Calculated properties

[r2SCAN+rVV10] a-SiO2 with an OH site density of 4.1 sites/nm², reaction O-H* + Ru(tmm)(CO)3 → O-Ru(CO)3(tmm·H)* (Ru(tmm)(CO)3 = tricarbonyl(trimethylenemethane)ruthenium) at a full inhibitor layer of (tert-butyl)(dimethylamino)dimethylsilane (bound by SiMe2(tBu)(NMe2) + H* → SiC6H15* + C2H7N; 2.1 per nm²), 1.45 nm² of surface per supercell (remark: not checked against measurements; from a constrained structure, not a true saddle; one patch of a glass that a learned potential made; the slab has a lower form): transition-state energy (relative to the separated reactants) = 1.10 eV, activation barrier (from the adsorbed state) = 1.76 eV, shift of the transition-state energy by the inhibitor (inhibited less uninhibited surface, each at its best site) = 0.94 eV
[optB88-vdW//r2SCAN+rVV10] wurtzite-type CoO(0001) surface with a bridging OH coverage of 5.7 nm⁻² (model of the native oxide of Co), reaction [C4H9S]* + Ru(EtCp)2 → EtCp* + [C4H9S]Ru(EtCp) (Ru(EtCp)2 = bis(ethylcyclopentadienyl)ruthenium) at a full inhibitor layer of butanethiol (bound by BuSH + OH* → C4H9S* + H2O; 5.7 per nm²), 1.40 nm² of surface per supercell (remark: not checked against measurements; a structure isn't fully relaxed; from a constrained structure, not a true saddle; this method nearly closes the oxide's gap): transition-state energy (relative to the separated reactants) = 9.17 eV, activation barrier (from the adsorbed state) = 9.86 eV
[optB88-vdW//r2SCAN+rVV10] a-HfO2 with an OH site density of 6.7 sites/nm², reaction Hf(NEtMe)4 → HfC12H32N4(H)* (in which the surface's O-H bond parts, with what it took from the surface in brackets; Hf(NEtMe)4 = tetrakis(ethylmethylamido)hafnium) at a full inhibitor layer of trimethoxy(propyl)silane (bound by Si(nPr)(OMe)3 + H* → SiC5H13O2* + CH4O; 2.5 per nm²), less one molecule per cell,, 1.19 nm² of surface per supercell (remark: not checked against measurements; one patch of a glass that a learned potential made): transition-state energy (relative to the separated reactants) = -0.85 eV, shift of the transition-state energy by the inhibitor (inhibited less uninhibited surface, each at its best site) = 0.89 eV, reaction energy (from the separated reactants to the adsorbed products) = -1.12 eV
[r2SCAN+rVV10] a-TiO2 with an OH site density of 4.1 sites/nm², reaction [C2H3O2]* + Ru(tmm)(CO)3 → [C2H3O2]Ru(tmm)(CO)2* + CO (Ru(tmm)(CO)3 = tricarbonyl(trimethylenemethane)ruthenium) at a full inhibitor layer of acetic acid (bound by AcOH + OH* → C2H3O2* + H2O; 4.1 per nm²), 1.46 nm² of surface per supercell (remark: not checked against measurements; an unconfirmed saddle; one patch of a glass that a learned potential made): transition-state energy (relative to the separated reactants) = 1.18 eV, activation barrier (from the adsorbed state) = 1.97 eV
[RPBE//r2SCAN+rVV10] Ru(0001) (clean surface), reaction OctSH → C8H17S* + H* (by C-H scission; OctSH = 1-octanethiol), 1.57 nm² of surface per supercell (remark: r2SCAN+rVV10 missed its lab check on barriers): transition-state energy (relative to the separated reactants) = 0.84 eV
[rev-vdW-DF2//r2SCAN+rVV10] W(110) (clean surface), reaction HfCp2Me2 → Hf(C5H5)2Me* + Me* (HfCp2Me2 = bis(cyclopentadienyl)dimethylhafnium) at a full inhibitor layer of butylphosphonic acid (bound by BuPO3H2 → PC4H10O3* + ½ H2; 5.4 per nm²), 1.48 nm² of surface per supercell (remark: not checked against measurements; a surface atom is drawn up, over an unknown barrier; from a constrained structure, not a true saddle; its electronic state is in doubt; the inhibitors move aside, over an unknown barrier): transition-state energy (relative to the separated reactants) = 11.48 eV, activation barrier (from the adsorbed state) = 12.01 eV, shift of the transition-state energy by the inhibitor (inhibited less uninhibited surface, each at its best site) = 13.36 eV
[PBE0-D3(BJ) on r2SCAN+rVV10 geometries] amorphous Si36N22C28H54 (SiCN:H, [H] = 39 at.%), reaction Si-H + H2S → Si-SH + H2 of one molecule with one Si-H bond, at one 1.49 Å Si–H bond selected for a low transition-state energy, attacked Si coordinated by 1 H, 2 N and 1 C, leaving H by 1 Si (remark: barely checked against measurements; the glass is a bond-switching model; other bonds change too; probably about 0.2 eV too low, to judge by coupled cluster on molecules): transition-state energy (relative to the free gas and the empty glass) = 1.35 eV, activation barrier (from the molecule's lowest state beside the bond) = 1.89 eV
[rev-vdW-DF2//r2SCAN+rVV10] a-Al2O3 with an OH site density of 7.2 sites/nm², reaction OH* + HCOOH → O2CH* + H2O, 1.11 nm² of surface per supercell (remark: r2SCAN+rVV10 missed its lab check on barriers; one patch of a glass that a learned potential made; the slab has a lower form): transition-state energy (relative to the separated reactants) = -1.00 eV, largest barrier from a minimum on the path itself = 0.30 eV
[rev-vdW-DF2//r2SCAN+rVV10] amorphous Si3N4 with 4.3×10¹⁴ cm⁻² NH2 and 4.3×10¹⁴ cm⁻² NH, reaction [C2H3O2]* + RuCpEt(CO)2 → [C2H3O2]Ru(C5H5)Et(CO)* + CO (RuCpEt(CO)2 = dicarbonyl(cyclopentadienyl)(ethyl)ruthenium) at a full inhibitor layer of acetic acid (bound by AcOH + NH2* → C2H3O2* + NH3; 4.3 per nm²), less one molecule per cell,, 1.16 nm² of surface per supercell (remark: not checked against measurements; an unconfirmed saddle; its edge-sharing tetrahedra may be unusually reactive; one patch of a glass that a learned potential made; the slab has a lower form): transition-state energy (relative to the separated reactants) = 1.79 eV, activation barrier (from the adsorbed state) = 2.51 eV
[RPBE//r2SCAN+rVV10] 2×1-reconstructed Si0.5Ge0.5(100) surface, one Cl per dimer atom, etch step (*Ge)GeCl3 + Cl(g) → *Ge• + GeCl4(g) (Cl• breaking the last Ge-Ge back bond; once the site has reacted with 2 Cl2), initial coordination shell of one Ge at the site: 3 Cl at 2.17, 2.17 and 2.18 Å, 1 Ge at 2.57 Å, supercell area 1.22 nm² (remark: r2SCAN+rVV10 missed its lab check on barriers; a lower path may exist; includes the strain of a crowded layer; one random arrangement of the alloy; semilocal DFT tends to lower or remove radicals' barriers; without the halogen atom's spin-orbit coupling): transition-state energy (relative to the separated reactants) = 0.28 eV
[optB88-vdW//r2SCAN+rVV10] disordered RuO2 layer on Ru(0001), with 3.8 OH per nm² (a model of ruthenium's native oxide), reaction O-H* + HfCl4 → O-HfCl3* + HCl, 1.57 nm² cell (remark: r2SCAN+rVV10 missed its lab check on barriers; a structure isn't fully relaxed; its electronic state is in doubt; one patch of a glass that a learned potential made): transition-state energy (relative to the separated reactants) = -0.90 eV
[r2SCAN+rVV10] methyl-terminated OSG (SiCOH) with Me/Si = 1.0 (Si22C22O33H66 cell), reaction Si-O + H2 → Si-H + H-O of one molecule with one Si-O bond, one bond chosen as representative, 1.63 Å long, coordination 3 O + 1 C at the attacked Si and 2 Si at the leaving O, angle at that O 148° (remark: barely checked against measurements; the glass is a bond-switching model; probably about 0.2 eV too low, to judge by coupled cluster on molecules): transition-state energy (relative to the free gas and the empty glass) = 2.69 eV, activation barrier (from the molecule's lowest state beside the bond) = 2.67 eV
[r2SCAN+rVV10] hydroxylated m-ZrO2(-111) surface (4.5 bridging OH/nm²), reaction [C2H3O2]* + Ru(tmm)(CO)3 → [C2H3O2]Ru(tmm)(CO)2* + CO (Ru(tmm)(CO)3 = tricarbonyl(trimethylenemethane)ruthenium) at a full inhibitor layer of acetic acid (bound by AcOH + OH* → C2H3O2* + H2O; 4.5 per nm²), less one molecule per cell,, 1.33 nm² of surface per supercell (remark: not checked against measurements; an unconfirmed saddle): transition-state energy (relative to the separated reactants) = 1.13 eV, activation barrier (from the adsorbed state) = 2.04 eV
[rev-vdW-DF2 on r2SCAN+rVV10 geometries] amorphous-phase SrTiO3, reaction Sr-O + H2O → Sr-OH + H-O of one molecule with one Sr-O bond, for one 2.76 Å bond chosen for a low-energy transition state, attacked Sr bonded to 7 O, leaving O bonded to 2 Ti and 2 Sr at 93°, 95° and 135° to that bond (remark: barely checked against measurements; a learned potential made the glass; other bonds change too; probably about 0.2 eV too low, to judge by coupled cluster on molecules; the search is unsure in glasses with a metal; the attacked bond doesn't fully break): transition-state energy (relative to the free gas and the empty glass) = -0.56 eV, activation barrier (from the molecule's lowest state beside the bond) = 0.24 eV
[rev-vdW-DF2//r2SCAN+rVV10] Mo(110) (clean surface), reaction RuCp2 → C10H9Ru* + H* (by C-H scission; RuCp2 = bis(cyclopentadienyl)ruthenium), 1.12 nm² of surface per supercell (remark: r2SCAN+rVV10 missed its lab check on barriers; crowded by its periodic images): transition-state energy (relative to the separated reactants) = -2.99 eV
[optB88-vdW//r2SCAN+rVV10] Cu(111) (clean surface), reaction [C2HN3]H* + RuO4 → [C2HN3]ORuO2(OH)* at a full inhibitor layer of 1,2,4-triazole (bound by triazole → C2H2N3* + ½ H2; 5.4 per nm²), 1.48 nm² of surface per supercell (remark: not checked against measurements; from a constrained structure, not a true saddle): transition-state energy (relative to the separated reactants) = 0.80 eV, activation barrier (from the adsorbed state) = 1.34 eV